DFT (r2SCAN) gives delta-MoN (P63mc) (-2% uniaxial strain along [0001]) a mean transverse strain of 0.691 %.
DFT (PBEsol) predicts that CoAgNi (P3m1, no. 156) (uniaxially strained by -0.75% along [0001]) (remark: doubtful) has a mean transverse strain of 0.169 %.
PBE+D3(BJ) gives WMo2VS8 (P3m1, no. 156) (uniaxially strained by +1% along [11-20]) a mean transverse strain of -0.180 %.
DFT (r2SCAN) gives Mn5Si3-type Y5Si3 (uniaxially strained by -1% along [0001]) a mean transverse strain of 0.155 %.
DFT (PBE) predicts that Ba2SrTi3O9 (P4/mmm, no. 123) (uniaxially strained by +0.5% along [001]) has a mean transverse strain of -0.127 %.
DFT (PBEsol) predicts that InGaSb2 (P3m1) (-1% uniaxial strain along [11-20]) has a mean transverse strain of 0.261 %.
DFT (PBEsol) gives ZrN (P63/mmc) (+0.5% uniaxial strain along [0001]) a mean transverse strain of -0.098 %.
DFT (PBEsol) gives Li2Co3TaO8 (R-3m, no. 166) (uniaxially strained by -2% along [0001]) a mean transverse strain of 0.511 %.
DFT (PBE) predicts that V3Co2NiSi3 (P3m1, no. 156) (uniaxially strained by +1.6% along [1-100]) has a mean transverse strain of -0.428 %.
DFT (PBEsol) gives GaAl3P3As (R3m) (+3% uniaxial strain along [0001]) a mean transverse strain of -0.587 %.
DFT (PBEsol) gives Co2NiCu2 (P3m1, no. 156) (uniaxially strained by +0.75% along [0001]) a mean transverse strain of -0.167 %.
DFT (PBEsol) predicts that ZnBiF6 (R-3, no. 148) (uniaxially strained by -1.2% along [0001]) has a mean transverse strain of 0.488 %.
DFT (PBEsol) predicts that Au4CuAgSn6 (P3m1) (+1% uniaxial strain along [0001]) has a mean transverse strain of -0.288 %.
PBE+D3(BJ) gives 1T-TiTe2 (uniaxially strained by -1.2% along [1-100]) a mean transverse strain of 0.295 %.
DFT (PBEsol) gives Al3As2Sb (P3m1, no. 156) (uniaxially strained by +0.75% along [0001]) a mean transverse strain of -0.163 %.
DFT (PBEsol) gives tetragonal GeO2 (uniaxially strained by -0.75% along [001]) a mean transverse strain of 0.272 %.